Simulation summary

Within r2SCAN meta-GGA, the Pb₂Te₇O₁₆(1 1 0) surface (space group C2) is found to have a surface energy of 0.36 J/m2. Within r2SCAN meta-GGA, Sc2TiO5 (space group Cmc21) is found to have an electronic permittivity of 4.39, a lowest optical vibration at Γ of 114 cm⁻¹, a highest vibration at Γ, with the longitudinal shift of 858 cm⁻¹ and a mean frequency of the polar vibrations of 269 cm⁻¹. Cu₂TlSe₂ (space group I4/mmm) was studied in r2SCAN meta-GGA, where its theoretical band gap equals 0.00 eV. LiAg3Ti2Se6 (space group P31m) was studied in r2SCAN+rVV10, where its volume equals 21.7 Å³/atom. Within r2SCAN+rVV10, CsLaIn4I8 (space group I-4) is found to have a formation energy of -1.02 eV/atom. Ir₃Sc₂Lu (space group Cmmm) (spin-restricted) was studied in r2SCAN meta-GGA, where its volume equals 17.2 Å³/atom. GaSiSe₃ (space group R3̄) was studied in rev-vdW-DF2, where its net magnetic moment equals 0.00 μB/atom. Ga₂InN₃ (space group Cmc2₁) (temperature: 300) was studied in Boltzmann equation in r2SCAN, where its mean lattice thermal conductivity in r2SCAN at 300 K equals 66.1 W/(m K), its lattice thermal conductivity in its worst direction at 300 K by the Boltzmann equation in r2SCAN equals 62.04 W/(m K), its ratio of the best direction's lattice thermal conductivity to the worst's at 300 K by the Boltzmann equation in r2SCAN equals 1.11, its mean width of the phonons, as a share of their frequency, at 300 K by the Boltzmann equation in r2SCAN equals 0.30 % and its share of the lattice thermal conductivity that is tunnelling between modes at 300 K by the Boltzmann equation in r2SCAN equals 0.00 %.